Relaxed structures from a DFT study of an ordered alloy with Te on 1 of 16 Si sites in Si (Fd-3m); neutral Si15Te cell of symmetry R3m, in shear on (111) along [11-2]

They can include metastable forms, forms that only their symmetry keeps from distorting, and reference structures, such as a clean host or a free molecule. Many lattices were held, and may come from another functional.

The crystal with its guest (Si15Te), relaxed in PBEsol with its shear strain held at 31.94% and its other strains free:
{"group": "Cm", "cell": {"a": 12.695, "b": 7.86, "c": 8.928, "beta": 134.65}, "sites": [["Si", "2a", 0.0244, 0, 0.5241], ["Si", "2a", 0.3748, 0.5, 0.1645], ["Si", "2a", 0.375, 0.5, 0.5852], ["Si", "2a", 0.3843, 0, 0.1406], ["Si", "2a", 0.3846, 0, 0.6284], ["Si", "2a", 0.4742, 0, 0.9743], ["Si", "2a", 0.4968, 0, 0.4966], ["Si", "4b", 0.1332, 0.2669, 0.1333], ["Si", "4b", 0.1495, 0.2603, 0.6495], ["Si", "4b", 0.24, 0.248, 0.9959], ["Si", "4b", 0.2402, 0.248, 0.4844], ["Te", "2a", 0.4602, 0.5, 0.9602]]}

The crystal with its guest (Si15Te), relaxed in PBEsol with its shear strain held at 35.44% and its other strains free:
{"group": "Cm", "cell": {"a": 12.599, "b": 7.886, "c": 8.798, "beta": 134.18}, "sites": [["Si", "2a", 0.0001, 0.5, 0.4758], ["Si", "2a", 0.0001, 0.5, 0.031], ["Si", "2a", 0.2127, 0.5, 0.8349], ["Si", "2a", 0.2434, 0, 0.8581], ["Si", "2a", 0.2564, 0.5, 0.3717], ["Si", "2a", 0.2876, 0, 0.4106], ["Si", "2a", 0.4999, 0.5, 0.5049], ["Si", "4b", 0, 0.269, 0.8655], ["Si", "4b", 0.2444, 0.2489, 0.0054], ["Si", "4b", 0.2556, 0.2512, 0.5174], ["Si", "4b", 0.4997, 0.2604, 0.3483], ["Te", "2a", 0.0004, 0, 0.0399]]}

The crystal with its guest (Si15Te), relaxed in PBEsol with its shear strain held at 42.44% and its other strains free:
{"group": "Cm", "cell": {"a": 12.418, "b": 7.905, "c": 8.35, "beta": 131.77}, "sites": [["Si", "2a", 0.0001, 0.5, 0.0353], ["Si", "2a", 0.0006, 0, 0.5157], ["Si", "2a", 0.0017, 0.5, 0.486], ["Si", "2a", 0.2195, 0.5, 0.8397], ["Si", "2a", 0.2456, 0, 0.858], ["Si", "2a", 0.254, 0.5, 0.3665], ["Si", "2a", 0.2797, 0, 0.3954], ["Si", "4b", 0.0001, 0.2399, 0.3503], ["Si", "4b", 0.2476, 0.2493, 0.0142], ["Si", "4b", 0.2528, 0.2494, 0.5176], ["Si", "4b", 0.4994, 0.2265, 0.8539], ["Te", "2a", 0.4992, 0.5, 0.0313]]}

The crystal with its guest (Si15Te), relaxed in PBEsol with its shear strain held at 40.69% and its other strains free:
{"group": "Cm", "cell": {"a": 12.466, "b": 7.897, "c": 8.465, "beta": 132.38}, "sites": [["Si", "2a", 0.0001, 0.5, 0.0349], ["Si", "2a", 0.0003, 0, 0.5123], ["Si", "2a", 0.0011, 0.5, 0.4824], ["Si", "2a", 0.2175, 0.5, 0.8377], ["Si", "2a", 0.2448, 0, 0.8579], ["Si", "2a", 0.2548, 0.5, 0.3682], ["Si", "2a", 0.2821, 0, 0.4], ["Si", "4b", 0.2466, 0.2495, 0.0115], ["Si", "4b", 0.2536, 0.2498, 0.5178], ["Si", "4b", 0.4996, 0.2277, 0.8577], ["Si", "4b", 0.4999, 0.2603, 0.3491], ["Te", "2a", 0.4998, 0.5, 0.0345]]}

The crystal with its guest (Si15Te), relaxed in PBEsol with its shear strain held at 37.38% and its other strains free:
{"group": "Cm", "cell": {"a": 12.542, "b": 7.898, "c": 8.67, "beta": 133.51}, "sites": [["Si", "2a", 0.0001, 0.5, 0.0341], ["Si", "2a", 0.2143, 0.5, 0.8343], ["Si", "2a", 0.2433, 0, 0.8577], ["Si", "2a", 0.2563, 0.5, 0.3713], ["Si", "2a", 0.2862, 0, 0.4085], ["Si", "2a", 0.4999, 0.5, 0.5063], ["Si", "2a", 0.4999, 0, 0.4763], ["Si", "4b", 0.0001, 0.2707, 0.8642], ["Si", "4b", 0.2447, 0.2497, 0.0063], ["Si", "4b", 0.2553, 0.2509, 0.5183], ["Si", "4b", 0.4994, 0.2604, 0.3472], ["Te", "2a", 0.001, 0, 0.0393]]}

The crystal with its guest (Si15Te), relaxed in PBEsol with its shear strain held at 38.94% and its other strains free:
{"group": "Cm", "cell": {"a": 12.506, "b": 7.898, "c": 8.574, "beta": 132.98}, "sites": [["Si", "2a", 0.0001, 0.5, 0.4783], ["Si", "2a", 0.0002, 0, 0.5091], ["Si", "2a", 0.2157, 0.5, 0.8351], ["Si", "2a", 0.2439, 0, 0.858], ["Si", "2a", 0.2556, 0.5, 0.3691], ["Si", "2a", 0.2846, 0, 0.4059], ["Si", "2a", 0.5, 0, 0.0345], ["Si", "4b", 0.2455, 0.25, 0.0083], ["Si", "4b", 0.2546, 0.2509, 0.5181], ["Si", "4b", 0.4996, 0.2604, 0.3479], ["Si", "4b", 0.4998, 0.2287, 0.8616], ["Te", "2a", 0.001, 0, 0.0381]]}

The crystal with its guest (Si15Te), relaxed in RPBE with the lattice free:
{"group": "R3m", "cell": {"a": 7.817, "c": 19.442}, "sites": [["Si", "3a", 0, 0, 0.1797], ["Si", "3a", 0, 0, 0.497], ["Si", "3a", 0, 0, 0.6211], ["Si", "9b", 0.0025, 0.5012, 0.1201], ["Si", "9b", 0.0102, 0.5051, 0.4963], ["Si", "9b", 0.1671, 0.3342, 0.3296], ["Si", "9b", 0.1761, 0.3523, 0.9506], ["Te", "3a", 0, 0, 0.0122]]}

The crystal with its guest (Si15Te), relaxed in RPBE with its shear strain held at 1.4% and its other strains free:
{"group": "Cm", "cell": {"a": 13.522, "b": 7.827, "c": 7.946, "beta": 125.36}, "sites": [["Si", "2a", 0.0025, 0.5, 0.0105], ["Si", "2a", 0.003, 0.5, 0.509], ["Si", "2a", 0.0097, 0, 0.512], ["Si", "2a", 0.3205, 0.5, 0.4609], ["Si", "2a", 0.3738, 0.5, 0.1492], ["Si", "2a", 0.3789, 0, 0.1367], ["Si", "2a", 0.3811, 0, 0.639], ["Si", "4b", 0.13, 0.2522, 0.64], ["Si", "4b", 0.1372, 0.2645, 0.1475], ["Si", "4b", 0.2511, 0.2428, 0.5105], ["Si", "4b", 0.2538, 0.2495, 0.0116], ["Te", "2a", 0.4864, 0.5, 0.9635]]}

The crystal with its guest (Si15Te), relaxed in RPBE with its shear strain held at 3.5% and its other strains free:
{"group": "Cm", "cell": {"a": 13.494, "b": 7.838, "c": 8.022, "beta": 126.09}, "sites": [["Si", "2a", 0.0011, 0.5, 0.0089], ["Si", "2a", 0.0029, 0.5, 0.5089], ["Si", "2a", 0.0112, 0, 0.5134], ["Si", "2a", 0.3211, 0.5, 0.4617], ["Si", "2a", 0.3748, 0.5, 0.1507], ["Si", "2a", 0.3788, 0, 0.1368], ["Si", "2a", 0.3811, 0, 0.6379], ["Si", "4b", 0.1313, 0.253, 0.6408], ["Si", "4b", 0.1367, 0.2651, 0.1467], ["Si", "4b", 0.2509, 0.2433, 0.5095], ["Si", "4b", 0.2534, 0.2499, 0.0121], ["Te", "2a", 0.4842, 0.5, 0.9633]]}

The crystal with its guest (Si15Te), relaxed in RPBE with its shear strain held at 7% and its other strains free:
{"group": "Cm", "cell": {"a": 13.435, "b": 7.86, "c": 8.148, "beta": 127.25}, "sites": [["Si", "2a", 0.0015, 0.5, 0.9938], ["Si", "2a", 0.1188, 0.5, 0.3636], ["Si", "2a", 0.1214, 0.5, 0.863], ["Si", "2a", 0.1235, 0, 0.8474], ["Si", "2a", 0.177, 0, 0.5339], ["Si", "2a", 0.4866, 0.5, 0.4852], ["Si", "2a", 0.4973, 0, 0.4916], ["Si", "4b", 0.2472, 0.2496, 0.9876], ["Si", "4b", 0.2497, 0.2561, 0.4923], ["Si", "4b", 0.3638, 0.2337, 0.8544], ["Si", "4b", 0.3668, 0.2459, 0.3579], ["Te", "2a", 0.0188, 0, 0.0371]]}

The crystal with its guest (Si15Te), relaxed in RPBE with its shear strain held at 10.5% and its other strains free:
{"group": "Cm", "cell": {"a": 13.339, "b": 7.88, "c": 8.275, "beta": 128.21}, "sites": [["Si", "2a", 0.0024, 0.5, 0.4975], ["Si", "2a", 0.0154, 0, 0.5152], ["Si", "2a", 0.3284, 0.5, 0.1765], ["Si", "2a", 0.377, 0.5, 0.5998], ["Si", "2a", 0.379, 0, 0.6205], ["Si", "2a", 0.3817, 0, 0.1286], ["Si", "2a", 0.4957, 0, 0.9887], ["Si", "4b", 0.1351, 0.2552, 0.6271], ["Si", "4b", 0.1354, 0.2671, 0.1273], ["Si", "4b", 0.2489, 0.2437, 0.9937], ["Si", "4b", 0.2518, 0.2504, 0.4918], ["Te", "2a", 0.478, 0.5, 0.9935]]}

The crystal with its guest (Si15Te), relaxed in RPBE with its shear strain held at 14% and its other strains free:
{"group": "Cm", "cell": {"a": 13.219, "b": 7.903, "c": 8.406, "beta": 128.9}, "sites": [["Si", "2a", 0.0004, 0.5, 0.5009], ["Si", "2a", 0.0147, 0, 0.5139], ["Si", "2a", 0.3614, 0.5, 0.5654], ["Si", "2a", 0.3666, 0.5, 0.1572], ["Si", "2a", 0.3792, 0, 0.6255], ["Si", "2a", 0.3797, 0, 0.1355], ["Si", "2a", 0.4897, 0, 0.9901], ["Si", "4b", 0.1344, 0.2707, 0.1354], ["Si", "4b", 0.1354, 0.2561, 0.6369], ["Si", "4b", 0.2464, 0.2464, 0.4931], ["Si", "4b", 0.2481, 0.2475, 0.0021], ["Te", "2a", 0.4797, 0.5, 0.9764]]}

The crystal with its guest (Si15Te), relaxed in RPBE with its shear strain held at 12.25% and its other strains free:
{"group": "Cm", "cell": {"a": 13.267, "b": 7.897, "c": 8.342, "beta": 128.39}, "sites": [["Si", "2a", 0.0003, 0.5, 0.5008], ["Si", "2a", 0.0131, 0, 0.5123], ["Si", "2a", 0.3611, 0.5, 0.5665], ["Si", "2a", 0.3659, 0.5, 0.1553], ["Si", "2a", 0.3786, 0, 0.6251], ["Si", "2a", 0.3789, 0, 0.1345], ["Si", "2a", 0.4903, 0, 0.9907], ["Si", "4b", 0.134, 0.2556, 0.6354], ["Si", "4b", 0.1352, 0.2725, 0.1362], ["Si", "4b", 0.2469, 0.2466, 0.4942], ["Si", "4b", 0.2484, 0.2477, 0.0017], ["Te", "2a", 0.4828, 0.5, 0.9796]]}

The crystal with its guest (Si15Te), relaxed in RPBE with its shear strain held at 8.75% and its other strains free:
{"group": "Cm", "cell": {"a": 13.395, "b": 7.871, "c": 8.211, "beta": 127.78}, "sites": [["Si", "2a", 0.0026, 0.5, 0.4972], ["Si", "2a", 0.0145, 0, 0.5137], ["Si", "2a", 0.3252, 0.5, 0.1785], ["Si", "2a", 0.3769, 0.5, 0.6005], ["Si", "2a", 0.3787, 0, 0.6202], ["Si", "2a", 0.3814, 0, 0.1271], ["Si", "2a", 0.4972, 0, 0.9897], ["Si", "4b", 0.1341, 0.2546, 0.6256], ["Si", "4b", 0.1359, 0.2668, 0.1269], ["Si", "4b", 0.2497, 0.2439, 0.9933], ["Si", "4b", 0.2523, 0.2505, 0.4925], ["Te", "2a", 0.4796, 0.5, 0.9966]]}

The crystal with its guest (Si15Te), relaxed in RPBE with its shear strain held at 11.37% and its other strains free:
{"group": "Cm", "cell": {"a": 13.283, "b": 7.896, "c": 8.306, "beta": 128.13}, "sites": [["Si", "2a", 0.0003, 0.5, 0.5008], ["Si", "2a", 0.0127, 0, 0.5118], ["Si", "2a", 0.3604, 0.5, 0.5654], ["Si", "2a", 0.3655, 0.5, 0.1549], ["Si", "2a", 0.3784, 0, 0.6252], ["Si", "2a", 0.3786, 0, 0.134], ["Si", "2a", 0.491, 0, 0.9915], ["Si", "4b", 0.1333, 0.2554, 0.6349], ["Si", "4b", 0.1355, 0.2729, 0.1367], ["Si", "4b", 0.2471, 0.2465, 0.4948], ["Si", "4b", 0.2486, 0.2477, 0.0017], ["Te", "2a", 0.4839, 0.5, 0.9803]]}

The crystal with its guest (Si15Te), relaxed in RPBE with its shear strain held at 10.94% and its other strains free:
{"group": "Cm", "cell": {"a": 13.324, "b": 7.884, "c": 8.291, "beta": 128.31}, "sites": [["Si", "2a", 0.0023, 0.5, 0.4979], ["Si", "2a", 0.0159, 0, 0.5159], ["Si", "2a", 0.3321, 0.5, 0.1745], ["Si", "2a", 0.376, 0.5, 0.5973], ["Si", "2a", 0.3791, 0, 0.6209], ["Si", "2a", 0.3817, 0, 0.1295], ["Si", "2a", 0.4951, 0, 0.9886], ["Si", "4b", 0.1349, 0.267, 0.1277], ["Si", "4b", 0.1355, 0.2554, 0.6281], ["Si", "4b", 0.2484, 0.2434, 0.9943], ["Si", "4b", 0.2514, 0.25, 0.4918], ["Te", "2a", 0.4773, 0.5, 0.9918]]}

The crystal with its guest (Si15Te), relaxed in RPBE with its shear strain held at 14.87% and its other strains free:
{"group": "Cm", "cell": {"a": 13.205, "b": 7.902, "c": 8.441, "beta": 129.18}, "sites": [["Si", "2a", 0.0002, 0.5, 0.5006], ["Si", "2a", 0.0144, 0, 0.5137], ["Si", "2a", 0.3625, 0.5, 0.568], ["Si", "2a", 0.367, 0.5, 0.1572], ["Si", "2a", 0.3796, 0, 0.6255], ["Si", "2a", 0.3799, 0, 0.1357], ["Si", "2a", 0.489, 0, 0.9894], ["Si", "4b", 0.1345, 0.2706, 0.1353], ["Si", "4b", 0.1357, 0.2562, 0.637], ["Si", "4b", 0.2462, 0.2465, 0.4928], ["Si", "4b", 0.2477, 0.2475, 0.0017], ["Te", "2a", 0.4791, 0.5, 0.9764]]}

The crystal with its guest (Si15Te), relaxed in RPBE with its shear strain held at 18.37% and its other strains free:
{"group": "Cm", "cell": {"a": 13.142, "b": 7.899, "c": 8.579, "beta": 130.26}, "sites": [["Si", "2a", 0.0157, 0, 0.5151], ["Si", "2a", 0.3654, 0.5, 0.5724], ["Si", "2a", 0.3682, 0.5, 0.159], ["Si", "2a", 0.3809, 0, 0.6261], ["Si", "2a", 0.3813, 0, 0.1372], ["Si", "2a", 0.487, 0, 0.9871], ["Si", "2a", 0.4999, 0, 0.5001], ["Si", "4b", 0.1338, 0.2685, 0.1343], ["Si", "4b", 0.1381, 0.2568, 0.6389], ["Si", "4b", 0.2453, 0.2466, 0.491], ["Si", "4b", 0.2465, 0.2472, 0.0009], ["Te", "2a", 0.4742, 0.5, 0.9725]]}

The crystal with its guest (Si15Te), relaxed in RPBE with its shear strain held at 21.87% and its other strains free:
{"group": "Cm", "cell": {"a": 13.08, "b": 7.897, "c": 8.714, "beta": 131.33}, "sites": [["Si", "2a", 0.017, 0, 0.5164], ["Si", "2a", 0.3686, 0.5, 0.5771], ["Si", "2a", 0.3694, 0.5, 0.1605], ["Si", "2a", 0.3821, 0, 0.6267], ["Si", "2a", 0.3825, 0, 0.1385], ["Si", "2a", 0.4848, 0, 0.9846], ["Si", "2a", 0.4996, 0, 0.4996], ["Si", "4b", 0.1334, 0.2668, 0.1337], ["Si", "4b", 0.1406, 0.2573, 0.641], ["Si", "4b", 0.2443, 0.2468, 0.4894], ["Si", "4b", 0.245, 0.2469, 0.9998], ["Te", "2a", 0.4695, 0.5, 0.9688]]}

The crystal with its guest (Si15Te), relaxed in RPBE with its shear strain held at 25.37% and its other strains free:
{"group": "Cm", "cell": {"a": 13.008, "b": 7.916, "c": 8.836, "beta": 132.46}, "sites": [["Si", "2a", 0.0178, 0, 0.5174], ["Si", "2a", 0.3705, 0.5, 0.5803], ["Si", "2a", 0.3706, 0.5, 0.1605], ["Si", "2a", 0.3829, 0, 0.6274], ["Si", "2a", 0.3832, 0, 0.139], ["Si", "2a", 0.4829, 0, 0.9828], ["Si", "2a", 0.4989, 0, 0.4989], ["Si", "4b", 0.1338, 0.2664, 0.134], ["Si", "4b", 0.1424, 0.2576, 0.6426], ["Si", "4b", 0.2434, 0.247, 0.4884], ["Si", "4b", 0.2436, 0.247, 0.9984], ["Te", "2a", 0.4671, 0.5, 0.9668]]}

The crystal with its guest (Si15Te), relaxed in RPBE with its shear strain held at 28.87% and its other strains free:
{"group": "Cm", "cell": {"a": 12.938, "b": 7.939, "c": 8.955, "beta": 133.6}, "sites": [["Si", "2a", 0.0176, 0, 0.5173], ["Si", "2a", 0.3716, 0.5, 0.5829], ["Si", "2a", 0.3721, 0.5, 0.1604], ["Si", "2a", 0.3838, 0, 0.6284], ["Si", "2a", 0.3839, 0, 0.1396], ["Si", "2a", 0.481, 0, 0.981], ["Si", "2a", 0.4979, 0, 0.4979], ["Si", "4b", 0.135, 0.2666, 0.1352], ["Si", "4b", 0.1437, 0.2578, 0.6438], ["Si", "4b", 0.2421, 0.2471, 0.4876], ["Si", "4b", 0.2423, 0.2472, 0.9969], ["Te", "2a", 0.4658, 0.5, 0.9654]]}

The crystal with its guest (Si15Te), relaxed in RPBE with its shear strain held at 32.37% and its other strains free:
{"group": "Cm", "cell": {"a": 12.876, "b": 7.963, "c": 9.072, "beta": 134.77}, "sites": [["Si", "2a", 0.0164, 0, 0.5166], ["Si", "2a", 0.3725, 0.5, 0.5857], ["Si", "2a", 0.3735, 0.5, 0.1601], ["Si", "2a", 0.3849, 0, 0.6296], ["Si", "2a", 0.385, 0, 0.1404], ["Si", "2a", 0.4794, 0, 0.9793], ["Si", "2a", 0.4967, 0, 0.4968], ["Si", "4b", 0.1368, 0.2667, 0.1367], ["Si", "4b", 0.1447, 0.2575, 0.6449], ["Si", "4b", 0.2407, 0.2471, 0.4865], ["Si", "4b", 0.2413, 0.2474, 0.9954], ["Te", "2a", 0.4648, 0.5, 0.9644]]}

The crystal with its guest (Si15Te), relaxed in RPBE with its shear strain held at 35.87% and its other strains free:
{"group": "Cm", "cell": {"a": 12.775, "b": 7.991, "c": 8.908, "beta": 134.04}, "sites": [["Si", "2a", 0.0002, 0, 0.5049], ["Si", "2a", 0.0005, 0.5, 0.4854], ["Si", "2a", 0.215, 0.5, 0.8412], ["Si", "2a", 0.2448, 0, 0.8589], ["Si", "2a", 0.255, 0.5, 0.3685], ["Si", "2a", 0.2851, 0, 0.4104], ["Si", "2a", 0.4998, 0, 0.0226], ["Si", "4b", 0.0001, 0.2428, 0.3542], ["Si", "4b", 0.246, 0.2474, 0.0067], ["Si", "4b", 0.2539, 0.2524, 0.5139], ["Si", "4b", 0.4997, 0.2329, 0.8612], ["Te", "2a", 0.0001, 0, 0.0364]]}

The crystal with its guest (Si15Te), relaxed in RPBE with its shear strain held at 42.87% and its other strains free:
{"group": "Cm", "cell": {"a": 12.566, "b": 8.031, "c": 8.441, "beta": 131.55}, "sites": [["Si", "2a", 0.0003, 0, 0.5122], ["Si", "2a", 0.001, 0.5, 0.4897], ["Si", "2a", 0.2196, 0.5, 0.8407], ["Si", "2a", 0.2453, 0, 0.8569], ["Si", "2a", 0.2539, 0.5, 0.3655], ["Si", "2a", 0.2808, 0, 0.4024], ["Si", "2a", 0.5, 0, 0.0301], ["Si", "4b", 0.2475, 0.2489, 0.0112], ["Si", "4b", 0.2526, 0.2513, 0.5166], ["Si", "4b", 0.4994, 0.2574, 0.3519], ["Si", "4b", 0.4997, 0.229, 0.8545], ["Te", "2a", 0.0008, 0, 0.034]]}

The crystal with its guest (Si15Te), relaxed in RPBE with its shear strain held at 39.37% and its other strains free:
{"group": "Cm", "cell": {"a": 12.671, "b": 8.008, "c": 8.676, "beta": 132.81}, "sites": [["Si", "2a", 0.0001, 0, 0.508], ["Si", "2a", 0.0004, 0.5, 0.486], ["Si", "2a", 0.2169, 0.5, 0.8398], ["Si", "2a", 0.2449, 0, 0.8579], ["Si", "2a", 0.2545, 0.5, 0.3674], ["Si", "2a", 0.2834, 0, 0.4074], ["Si", "2a", 0.5, 0, 0.0268], ["Si", "4b", 0.2466, 0.2486, 0.0083], ["Si", "4b", 0.2535, 0.2519, 0.5156], ["Si", "4b", 0.4996, 0.2576, 0.3524], ["Si", "4b", 0.4998, 0.231, 0.8588], ["Te", "2a", 0.0009, 0, 0.0364]]}
